First-principles data

Al at the (114)[1-10] Σ9 STGB of bcc W, substituting for W, 1.17 solute atoms per nm²
functional: r2SCAN
shortest Al-W distance: 2.60 Å
Bader charge of the Al solute: 1.60 e
expansion normal to the boundary, relative to the clean one: -0.05 Å